Calculated properties

[MS2] beta-Ga2Se3 in Cc, Ge substituting for Ga (site 1 of 2), 8.33% Ge (remark: doubtful: the moment doesn't fit the electron count, so bands are partly filled on this k-mesh): net spin magnetisation per cell = 0.890 Bohr magnetons, max. atomic spin moment m_s = 0.112 Bohr magnetons
[DFT (PBE)] ordered Cd0.5Zn0.5O in P3m1, neutral zinc vacancy (site 2 of 2), supercell size: 32 atoms (remark: doubtful: the moment doesn't fit the electron count, so bands are partly filled on this k-mesh): net spin magnetisation per cell = 1.875 Bohr magnetons, max. atomic spin moment m_s = 0.288 Bohr magnetons
[DFT (r2SCAN)] RbLaS2 in R-3m, arsenic replacing sulfur, on 1 of 14 sublattice sites: net spin magnetisation per cell = 1 Bohr magnetons, max. atomic spin moment m_s = 0.506 Bohr magnetons
[DFT (LDA)] Mn3Se2Te in P-3m1, bismuth replacing tellurium, on 1 of 6 sublattice sites (remark: doubtful): net spin magnetisation per cell = 0.106 Bohr magnetons, max. atomic spin moment m_s = 4.413 Bohr magnetons
[DFT (PBEsol)] VCoNiSi3 in R3m, manganese replacing vanadium, on 1 of 4 sublattice sites (remark: doubtful: the moment doesn't fit the electron count, so bands are partly filled on this k-mesh): net spin magnetisation per cell = 2.904 Bohr magnetons, max. atomic spin moment m_s = 2.920 Bohr magnetons
[HSEsol] Sn3ZnO4 in Pmm2, Cl substituting for O (next to 2 Zn), 1 in 16 (remark: doubtful): net spin magnetisation per cell = 0.500 Bohr magnetons, max. atomic spin moment m_s = 0.015 Bohr magnetons
[DFT (PBEsol)] ordered Ge0.9Si0.1 in R3m, indium replacing silicon, on 1 of 4 sublattice sites (remark: doubtful): net spin magnetisation per cell = 0.256 Bohr magnetons, max. atomic spin moment m_s = 0.013 Bohr magnetons
[DFT (PBEsol)] YInN2 in Cmmm, C substituting for N (site 3 of 4), 6.25% C: net spin magnetisation per cell = 0.926 Bohr magnetons, max. atomic spin moment m_s = 0.160 Bohr magnetons
[DFT (r2SCAN)] In8O11N in P1, close pair: net spin magnetisation per cell = 2 Bohr magnetons, max. atomic spin moment m_s = 0.744 Bohr magnetons
[DFT (LDA)] ZnIn2S4 in Fd-3m, magnesium replacing indium, 25% Mg-doped (remark: doubtful: the moment doesn't fit the electron count, so bands are partly filled on this k-mesh): net spin magnetisation per cell = 0.581 Bohr magnetons, max. atomic spin moment m_s = 0.044 Bohr magnetons
[DFT (PBE)] Mg2Zr3O8 in P6_3mc, tantalum replacing zirconium, on 1 of 6 sublattice sites: net spin magnetisation per cell = 0.998 Bohr magnetons, max. atomic spin moment m_s = 0.411 Bohr magnetons
[MS2] CaCl2 in Fm-3m, tellurium replacing chlorine, on 1 of 32 sublattice sites: net spin magnetisation per cell = 1 Bohr magnetons, max. atomic spin moment m_s = 0.391 Bohr magnetons
[PBE+D3(BJ)] WMo3S8 in Pmm2, Fe substituting for Mo (site 3 of 3), 1 in 6: net spin magnetisation per cell = 2.003 Bohr magnetons, max. atomic spin moment m_s = 1.758 Bohr magnetons
[PBEsol+D3(BJ)] ordered Sn0.5Ge0.5O2 in Cmmm, nitrogen replacing oxygen (next to 1 Ge and 2 Sn), on 1 of 16 sublattice sites: net spin magnetisation per cell = 1 Bohr magnetons, max. atomic spin moment m_s = 0.702 Bohr magnetons
[DFT (LDA)] Ga5P3AsSb in Cm, neutral phosphorus vacancy (site 2 of 3), supercell size: 30 atoms (remark: doubtful): net spin magnetisation per cell = 0.000 Bohr magnetons, max. atomic spin moment m_s = 0.000 Bohr magnetons
[DFT (PBE)] TaPO5 in C2/c, tin replacing phosphorus, on 1 of 4 sublattice sites: net spin magnetisation per cell = 1 Bohr magnetons, max. atomic spin moment m_s = 0.833 Bohr magnetons
[DFT (r2SCAN)] TiGeO4 in C2/c, niobium replacing titanium, on 1 of 4 sublattice sites: net spin magnetisation per cell = 1.001 Bohr magnetons, max. atomic spin moment m_s = 0.387 Bohr magnetons
[DFT (PBEsol)] Ca2Ti2MnO8 in C2/m, neutral hydrogen interstitial, supercell size: 26 atoms: net spin magnetisation per cell = 5 Bohr magnetons, max. atomic spin moment m_s = 2.340 Bohr magnetons
[r2SCAN+D3(BJ)-ATM] wurtzite GeC in P6_3mc, neutral hydrogen interstitial, supercell size: 48 atoms: net spin magnetisation per cell = 1 Bohr magnetons, max. atomic spin moment m_s = 0.071 Bohr magnetons
[DFT (r2SCAN)] In2Sc2Cd2O7N in Pm, intermediate pair configuration: net spin magnetisation per cell = 2 Bohr magnetons, max. atomic spin moment m_s = 0.608 Bohr magnetons
[DFT (LDA)] SnPtS2Se2 in P3m1, Nb substituting for Sn, 1 in 4 (remark: doubtful: the moment doesn't fit the electron count, so bands are partly filled on this k-mesh): net spin magnetisation per cell = 0.539 Bohr magnetons, max. atomic spin moment m_s = 0.166 Bohr magnetons
[DFT (PBE)] H4PF in P6_3mc, neutral hydrogen vacancy (next to 1 P), supercell size: 36 atoms: net spin magnetisation per cell = 1 Bohr magnetons, max. atomic spin moment m_s = 0.363 Bohr magnetons
[DFT (PBEsol)] InGaZnO4 in R3m, neutral zinc vacancy, supercell size: 28 atoms: net spin magnetisation per cell = 2 Bohr magnetons, max. atomic spin moment m_s = 0.406 Bohr magnetons
[DFT (r2SCAN)] NaMnO2 in P2/c, neutral oxygen interstitial, supercell size: 32 atoms: net spin magnetisation per cell = 0.000 Bohr magnetons, max. atomic spin moment m_s = 3.212 Bohr magnetons
[HSE03] WVS3Se in P3m1, chromium replacing vanadium, on 1 of 4 sublattice sites: net spin magnetisation per cell = 2.977 Bohr magnetons, max. atomic spin moment m_s = 2.226 Bohr magnetons
[DFT (PBEsol)] GaAl2N3 in P3m1, silicon replacing aluminum (site 2 of 2), on 1 of 8 sublattice sites (remark: doubtful): net spin magnetisation per cell = 0.165 Bohr magnetons, max. atomic spin moment m_s = 0.004 Bohr magnetons
[hybrid DFT (HSE06)] FeBr3 in R-3, neutral iron vacancy, (0001)-oriented, in-plane biaxial strain of -2.4%, supercell size 32 atoms (remark: doubtful): net spin magnetisation per cell = 2 Bohr magnetons, max. atomic spin moment m_s = 3.959 Bohr magnetons
[DFT (PBE)] In4S5Se in C2, Cd substituting for In (site 2 of 2), 1 in 16 (remark: doubtful): net spin magnetisation per cell = 0.000 Bohr magnetons, max. atomic spin moment m_s = 0.000 Bohr magnetons
[r2SCAN+D3(BJ)] SnC in P3m1, Ga substituting for Sn (site 1 of 5), 1 in 15 (remark: doubtful): net spin magnetisation per cell = 0.188 Bohr magnetons, max. atomic spin moment m_s = 0.027 Bohr magnetons
[DFT (LDA)] ordered In0.75Al0.25N in P3m1, neutral nitrogen vacancy (site 3 of 4), supercell size: 32 atoms (remark: doubtful): net spin magnetisation per cell = 0.470 Bohr magnetons, max. atomic spin moment m_s = 0.058 Bohr magnetons
[DFT (PBE)] NaI in Fm-3m, tellurium replacing iodine, on 1 of 16 sublattice sites: net spin magnetisation per cell = 1 Bohr magnetons, max. atomic spin moment m_s = 0.301 Bohr magnetons
[DFT (LDA)] TiSn2S3Se3 in P3m1, bismuth replacing tin (site 2 of 2), on 1 of 8 sublattice sites (remark: doubtful): net spin magnetisation per cell = 0.371 Bohr magnetons, max. atomic spin moment m_s = 0.043 Bohr magnetons